DFT results

Calculations on SnIn2Te4 [R-3m] with rev-vdW-DF2 yield a mass per unit volume of 6.437 g/cm3, a mean nearest-neighbour distance of 3.000 Å, an a-axis lattice constant of 4.337 Å, a c-axis length of 40.79 Å and a mean distance d_avg of the 6 nearest atoms from the In site of 3.060 Å.

With PBE+D3(BJ), we obtain for ScSbSe2Te [R3m, #160] a mass per unit volume of 5.652 g/cm3, a mean nearest-neighbour distance of 2.760 Å, an a-axis lattice constant of 4.009 Å, a c-axis length of 28.64 Å and a mean distance d_avg of the 6 nearest atoms from the Sc site of 2.815 Å.